| compound | symmetry | method | result |
|---|---|---|---|
| FeIr2Ni | P4/mmm | GGA-PBE | density 15.89 g/cm3; average nearest-neighbor distance ⟨dNN⟩ 2.619 angstrom; cell length a 3.805 angstrom; unit-cell parameter c 3.601 angstrom; Ir-site bond length averaged over the 12 nearest neighbours 2.643 angstrom |
| Fe3Co5 | Amm2 | GGA-PBEsol | DOS within ~0.2 eV of EF 1.163 states/eV per atom; highest spin magnetic moment among all atomic sites 2.469 μB |
| Bi5SbSe3Te3 | P3m1 | rVV10 | calculated bandgap energy 0.00 eV |
| AlGa5P6 | Cm | GGA-PBEsol | directionally averaged hole effective mass (harmonic mean) 0.226 mₑ |